{"formula": "RuO3* dissociation to RuO2* + O* on I/Ru(0001) with 5.9 I atoms/nm²", "case": "surface cell area 1.02 nm²", "xc": "harmonic transition-state theory on rev-vdW-DF2", "remark": "this method missed its lab check on clean surfaces' barriers; the saddle has no imaginary mode on a rigid slab", "log10 k_fwd (s⁻¹) at 200 °C": 11.4, "log10 k_fwd (s⁻¹) at 300 °C": 11.6, "log10 k_fwd (s⁻¹) at 400 °C": 11.7, "log10 kb (s⁻¹ per site, unit coverages) at 300 °C": 2.5}
{"formula": "reaction TiCp(NH)Cl2* → TiCpNCl2* + H* on N/Ti-terminated TiN(100)", "xc": "harmonic transition-state theory on rev-vdW-DF2", "remark": "this method missed its lab check on barriers", "log10 k_fwd (s⁻¹) at 200 °C": 2.9, "log10 k_fwd (s⁻¹) at 300 °C": 4.6, "log10 k_fwd (s⁻¹) at 400 °C": 5.8, "log10 kb (s⁻¹ per site, unit coverages) at 300 °C": 9.0}
{"formula": "the reaction CH3CH2C(O)CCHCHCH* → CH3CH2C(O)CCHCHC* + H* on Co(0001)", "xc": "harmonic transition-state theory on RPBE//rev-vdW-DF2", "log10 k_fwd (s⁻¹) at 200 °C": 8.9, "log10 k_fwd (s⁻¹) at 300 °C": 9.7, "log10 k_fwd (s⁻¹) at 400 °C": 10.3, "log10 kb (s⁻¹ per site, unit coverages) at 300 °C": 8.6}
{"formula": "the reaction SiHCH2CHCH2* → SiCH2CHCH2* + H* on Si-terminated MnP-type RhSi(011) (axes b < a < c)", "xc": "harmonic transition-state theory on optB88-vdW//rev-vdW-DF2", "remark": "the same calculation in rev-vdW-DF2 missed its lab check on barriers; the saddle has no imaginary mode on a rigid slab", "log10 k_fwd (s⁻¹) at 200 °C": 8.7, "log10 k_fwd (s⁻¹) at 300 °C": 9.6, "log10 k_fwd (s⁻¹) at 400 °C": 10.2, "log10 kb (s⁻¹ per site, unit coverages) at 300 °C": 9.0}
{"formula": "loss of one F atom from adsorbed CHC(CF3)O to the Cu(111) surface, leaving CHC(CF2)O* and F*", "xc": "harmonic transition-state theory on r²SCAN+rVV10//rev-vdW-DF2", "remark": "the same calculation in rev-vdW-DF2 missed its lab check on barriers", "log10 k_fwd (s⁻¹) at 200 °C": 3.8, "log10 k_fwd (s⁻¹) at 300 °C": 5.4, "log10 k_fwd (s⁻¹) at 400 °C": 6.5, "log10 kb (s⁻¹ per site, unit coverages) at 300 °C": 10.5}
{"formula": "elementary step SiH3I* → SiH2I* + H* on the Si-terminated (210) surface of TiSi (cell with b < c < a)", "xc": "harmonic transition-state theory on r²SCAN+rVV10//rev-vdW-DF2", "remark": "the same calculation in rev-vdW-DF2 missed its lab check on barriers; it probably has a faster way to split", "log10 k_fwd (s⁻¹) at 200 °C": 11.4, "log10 k_fwd (s⁻¹) at 300 °C": 11.7, "log10 k_fwd (s⁻¹) at 400 °C": 12.0, "log10 kb (s⁻¹ per site, unit coverages) at 300 °C": 11.9, "base-10 logarithm of the reactive sticking coefficient at 300 °C": 0.0}
{"formula": "loss of one H atom from adsorbed HN(CH3)2 to the Mo(110) surface, leaving CH3NHCH2* and H*", "xc": "harmonic transition-state theory on rev-vdW-DF2", "remark": "this method missed its lab check on barriers", "log10 k_fwd (s⁻¹) at 200 °C": 7.4, "log10 k_fwd (s⁻¹) at 300 °C": 8.3, "log10 k_fwd (s⁻¹) at 400 °C": 8.9, "log10 kb (s⁻¹ per site, unit coverages) at 300 °C": 1.7, "base-10 logarithm of the reactive sticking coefficient at 300 °C": 0.0}
{"formula": "the reaction SiH4* → SiH3* + H* on Co/Si-terminated CoSi(100)", "xc": "harmonic transition-state theory on optB88-vdW//rev-vdW-DF2", "remark": "the same calculation in rev-vdW-DF2 missed its lab check on barriers; the saddle has no imaginary mode on a rigid slab; it probably has a faster way to split; the saddle is mainly another motion than the bond's breaking", "log10 k_fwd (s⁻¹) at 200 °C": 12.2, "log10 k_fwd (s⁻¹) at 300 °C": 12.3, "log10 k_fwd (s⁻¹) at 400 °C": 12.4, "log10 kb (s⁻¹ per site, unit coverages) at 300 °C": 10.0, "base-10 logarithm of the reactive sticking coefficient at 300 °C": 0.0}
{"formula": "loss of one H atom from adsorbed CH3CH2I to the W(110) surface, leaving CH2CH2I* and H*", "xc": "harmonic transition-state theory on r²SCAN+rVV10//rev-vdW-DF2", "remark": "the same calculation in rev-vdW-DF2 missed its lab check on barriers; further bonds break past the saddle", "log10 k_fwd (s⁻¹) at 200 °C": 12.5, "log10 k_fwd (s⁻¹) at 300 °C": 12.4, "log10 k_fwd (s⁻¹) at 400 °C": 12.4, "log10 kb (s⁻¹ per site, unit coverages) at 300 °C": 5.4, "base-10 logarithm of the reactive sticking coefficient at 300 °C": 0.0}
{"formula": "Al(C2H5)2Cl(ads) → Al(C2H5)2(ads) + Cl(ads) on Al3Sc(111) with mixed Al/Sc termination", "xc": "harmonic transition-state theory on RPBE//rev-vdW-DF2", "remark": "no saddle was found on the path", "log10 k_fwd (s⁻¹) at 200 °C": 11.1, "log10 k_fwd (s⁻¹) at 300 °C": 11.5, "log10 k_fwd (s⁻¹) at 400 °C": 11.8, "log10 kb (s⁻¹ per site, unit coverages) at 300 °C": 10.7, "base-10 logarithm of the reactive sticking coefficient at 300 °C": -2.0}
{"formula": "the reaction Ni(EtCp)2* + H* → Ni(EtCp)* + EtCpH* on Al/Ni-terminated NiAl(110)", "case": "EtCpH: 1-ethylcyclopentadiene", "xc": "harmonic transition-state theory on optB88-vdW//rev-vdW-DF2", "remark": "the same calculation in rev-vdW-DF2 missed its lab check on barriers; the path may rise further; only an estimate, as no saddle converged", "log10 of the forward rate constant in s⁻¹ at 200 °C, per site at unit coverages": 2.6, "log10 of the forward rate constant in s⁻¹ at 300 °C, per site at unit coverages": 4.5, "log10 of the forward rate constant in s⁻¹ at 400 °C, per site at unit coverages": 5.9, "log10 kb (s⁻¹ per site, unit coverages) at 300 °C": -7.0}
{"formula": "the reaction Pt(CH3)* + H* → Pt* + CH4* on Si-terminated PtSi(011) (axes b < a < c)", "xc": "harmonic transition-state theory on RPBE//rev-vdW-DF2", "remark": "the saddle is only one stage's, and another may be higher; DFT didn't follow the whole path", "log10 of the forward rate constant in s⁻¹ at 200 °C, per site at unit coverages": 4.1, "log10 of the forward rate constant in s⁻¹ at 300 °C, per site at unit coverages": 5.8, "log10 of the forward rate constant in s⁻¹ at 400 °C, per site at unit coverages": 7.0, "log10 kb (s⁻¹ per site, unit coverages) at 300 °C": 11.0}